Simulation summary

- trigonal Cu$_2$Al$_3$ (space group P$\bar{3}$m1), $\mathrm{Va_{Cu}}^{×}$ center, 30-atom supercell, Al-rich conditions: RPBE (remark: doubtful: it includes the strain energy of another functional's geometry) defect formation energy 0.14 eV
- trigonal Ta$_2$NbC$_3$(10$\bar{1}$0) slab (space group P$\bar{3}$m1), film thickness 8.1 Å: PBE work function 4.31 eV
- PbGeO2 (space group Pc): rev-vdW-DF2 hole mass (harmonic mean over directions) 1.546 m_e
- zincblende GaN(110) slab, film thickness 11.3 Å: LDA theoretical smallest direct gap 1.485 eV; vs lab value: bulk GaN (zincblende, F-43m): band gap 3.27 eV (direct)
- hexagonal TaSe$_2$ (space group P6$_3$/mmc), vanadium on the tantalum site, 1 out of 8: MACE-MPA-0 (machine-learned potential) (remark: doubtful: it includes the strain energy of another functional's geometry) substitution energy 0.47 eV
- Ag(001) slab, film thickness 10.1 Å: PBE (remark: doubtful: it includes the strain energy of another functional's geometry) surface energy 0.77 J/m2; vs lab value: Ag (Fm-3m): mean surface energy 1.14 J/m² (crystal-vapor)
- rhombohedral Al$_4$PAs$_2$Sb(11$\bar{2}$0) slab (space group R3m), film thickness 6.1 Å: HSEsol (remark: doubtful: the step to a band edge, which was taken from another method's bands, may not hold here) theoretical smallest direct gap 0.610 eV
- MoNbS$_4$, ultrathin sheet: r²SCAN theoretical band gap 0.00 eV
- orthorhombic TiVGe$_4$(110) slab (space group F222), film thickness 8.5 Å: optB88-vdW net moment 0.15 μB/atom
- rhombohedral Cd$_2$AsPSe$_6$ (space group R3), ultrathin sheet, 2 ML: rVV10 mean distance to the nearest neighbour 2.412 Å, height between the outermost atoms 10.41 Å, mean spacing of the layers 6.742 Å
- TiSiGe (space group Fdd2), (100) surface, 3.7 Å film: PBEsol surface energy 1.85 J/m2
- PdAu2Cu5 (space group P4/mmm), Li substituting for Au (next to 8 Cu and 4 Pd), 1 in 8: PBE lattice constant a 3.861 Å, lattice constant c 7.403 Å, mean distance from the doped site to its 12 nearest neighbours 2.669 Å, change in volume per atom -1.088 %